PET-OMAD-S (machine-learned potential) gives orthorhombic Ta$_{11}$W intermetallic (space group No. 65) an E$_{form}$ of -0.01 eV per atom. DFT-r2SCAN predicts that orthorhombic Pd$_{2}$In intermetallic (space group No. 62) has an electronic density of states near the Fermi level (within about 0.4 eV) of 0.385 states/eV per atom. DFT-PBEsol gives FeIrAs (space group P-62m) a magnetization M of 0.74 Bohr magnetons per atom. TM predicts that tetragonal zirconium nickel copper silicide ZrNiCuSi$_{2}$ (space group No. 119) has an E$_{form}$ of -0.78 eV per atom.